First-principles data

Nb6AgHg3 (Amm2)
functional: optB88-vdW
remark: doubtful: it includes the strain energy of another functional's geometry
enthalpy of mixing ΔH_mix from the I4/mmm end members Nb3Ag2 and Nb3Hg2: -11.03 meV atom⁻¹

Ti5Pd (Cmmm, orthorhombic)
functional: r2SCAN
V/N: 16.5 Å³ per atom